Computed values

Task: estimate the DFT-r2SCAN result for neutral C at an interstitial site (C$_{\mathrm{i}}$) in Ti$_{3}$AuH$_{3}$ [Pm-3n] (28-atom cell, from the pure elements).
Answer: formation energy 1.96 eV

Q: What does DFT-r2SCAN give for a Cd$_{5}$ZnO$_{6}$(010) slab [C2/m] (4.9 Å film) (remark: doubtful)?
A: The workfunction is 4.58 eV.

Task: estimate the DFT-r2SCAN result for Ge substituting for Sb (next to 4 Ga) in Ga3AlPSb3 [Amm2] (1 in 12).
Answer: unit cell dimension a 4.177 Å, unit cell dimension b 8.412 Å, c 11.93 Å, mean dopant–neighbour distance over the 4 closest atoms 2.438 Å and atomic volume change ΔΩ/Ω$_{0}$ -1.518 %

Task: estimate the MACE-MPA-0 (machine-learned potential) result for Ba$_{4}$Mg$_{3}$Ag [P4/mmm] (remark: without LO-TO splitting).
Answer: ω$_{max}$(Γ) 150 cm^-1

Q: What does r2SCAN+rVV10 give for a Hf$_{2}$NiAsP(10-10) slab [P6$_{3}$/mmc] (6.5 Å film) (remark: doubtful: it includes the strain energy of another functional's geometry)?
A: The surface energy per unit area is 2.13 J/m^2.

Task: estimate the HISS result for a Fe$_{2}$Pt$_{2}$Pd$_{5}$(010) slab [C2/m] (3.8 Å film) (remark: doubtful: the cells may be in different spin or electronic states, so their differences needn't come from the stated change).
Answer: net magnetic moment μ 1.01 μ_B/atom

Task: estimate the SCAN+rVV10 result for Y5Au2Sb [I4/mcm].
Answer: near-Fermi-level density of states (DOS, window half-width ≈ 0.4 eV) 0.775 states/eV per atom

Task: estimate the DFT-PBEsol result for a Sr$_{2}$CuGa(11-20) slab [R3m] (8.7 Å film).
Answer: workfunction 2.92 eV

Q: What does DFT-r2SCAN give for a ZrNb$_{2}$Mo$_{2}$(001) slab [Cmcm] (4.7 Å film)?
A: The surface energy per unit area is 2.27 J/m^2.

Q: What does DD-PBE0 give for Ca2TiO4 [Fddd]?
A: The calculated largest energy gap near the Fermi level is 6.429 eV and the calculated electronic gap between occupied and empty levels is 6.429 eV.

Task: estimate the MACE-MPA-0 (machine-learned potential) result for neutral Zn on the Ni site (Zn$_{\mathrm{Ni}}$) (site 1 of 2) in MnNi$_{6}$Zn [P-6m2] (24-atom cell, from the pure elements).
Answer: formation energy -0.22 eV

Task: estimate the MACE-MPA-0+D3(BJ) (machine-learned potential) result for HfZr$_{3}$Sn$_{2}$S$_{4}$Se$_{8}$ [Cm].
Answer: Hill-averaged shear modulus G$_{H}$ 21.76 GPa, Young's modulus E in the Hill approximation 52.59 GPa, highest Γ-point phonon frequency of the simulation cell 313.1 cm^-1, formation energy referenced to the P3m1 phases of Hf$_{2}$SnS$_{2}$Se$_{4}$ and Zr$_{2}$SnS$_{2}$Se$_{4}$ 1.286 meV atom⁻¹ and Poisson's ratio (Hill) 0.208

Task: estimate the DFT-PBEsol result for Te substituting for Cl in RbGeF2Cl [P21/m] (1 in 6).
Answer: calculated largest energy gap near the Fermi level 1.777 eV and calculated electronic gap between occupied and empty levels 0.000 eV

Task: estimate the DFT-PBEsol result for a Sn atom occupying an As lattice site (Sn$_{\mathrm{As}}$) (next to 3 Hf and 3 Ta) in HfTa$_{3}$C$_{2}$As$_{2}$ [P3m1] (1 in 8).
Answer: ΔE$_{sub}$ 1.79 eV

Task: estimate the MACE-MPA-0 (machine-learned potential) result for Co2Ni5Pd [Pm].
Answer: bulk modulus B 205 GPa

Task: estimate the mBEEF result for a RbCrSe$_{2}$(11-20) slab [P-3m1] (5.7 Å film) (remark: doubtful: it includes the strain energy of another functional's geometry).
Answer: surface energy per unit area 0.45 J/m^2

Task: estimate the DFT (LDA) result for a 2D sheet of Te$_{2}$O$_{3}$F$_{2}$ [P-1] (1 layer).
Answer: E$_{vac}$ − E$_{CBM}$ 4.01 eV

Q: What does DFT-PBEsol give for Ba$_{3}$Pd$_{3}$Ga$_{2}$SiGe$_{6}$ [Fmm2]?
A: The formation energy per atom is -0.62 eV per atom.

Q: What does LAK give for Ti$_{3}$SiO$_{8}$ [P3m1] (remark: doubtful: it includes the strain energy of another functional's geometry)?
A: The formation energy per atom is -3.18 eV per atom.

Q: What does DFT-HSE06 give for a Br atom occupying a Se lattice site (Br$_{\mathrm{Se}}$) (site 2 of 2) in Zn$_{8}$S$_{5}$Se$_{3}$ [Pmm2] (1 in 6) (remark: doubtful: it includes the strain energy of another functional's geometry)?
A: The ΔE$_{sub}$ is 2.10 eV.

Task: estimate the DFT-r2SCAN result for a (100) film of Co3Pt2Ni4 (about 11 Å thick (on the ordered crystal's own axes), with Fe for the outermost Ni).
Answer: net magnetic moment μ 1.28 μ_B/atom

Task: estimate the PBEsol+DMFT result for a Pb atom occupying a vanadium lattice site (Pb$_{\mathrm{V}}$) in CaV$_{2}$O$_{5}$ [P2$_{1}$/m] (1 in 8).
Answer: maximum long-time d-shell magnetic moment in the paramagnetic phase 0.997 μB and largest instantaneous d-electron local moment 1.617 μB

Task: estimate the DFT-HSE06 result for the (010) surface of Au2SnBi2 [P21/m] (8.6 Å film).
Answer: workfunction 4.17 eV

Task: estimate the DFT (LDA) result for Al$_{3}$Pt$_{2}$ [P-3m1].
Answer: near-Fermi-level density of states (DOS, window half-width ≈ 0.4 eV) 0.198 states/eV per atom